DFT results

r2SCAN+rVV10 gives the (101) surface of BaMnSb2 (I4/mmm) (a half layer of Sb termination above Sb and Mn) a perpendicular relaxation of the outermost antimony atoms away from the slab's central plane of -0.05 Å.